When a Hf atom (bonded to 5 O at 1.91 to 2.18 Å and 1 Cl at 2.74 Å; bonded to the added Cl; 2.3 Å into the amorphous HfO2 from the interface) at an O dangling bond (backed by two Hf) with Cl in place of the O (charge 0; 1.0 Å into the amorphous HfO2 from the interface) in a stack of amorphous HfO₂ film on a monolayer of WS₂ is calculated with HSE06 on HSE06+D3(BJ) geometries (remark: one small model of the interface), the intrinsic-atomic-orbital (IAO) charge of Hf (ground state) is 1.50 e.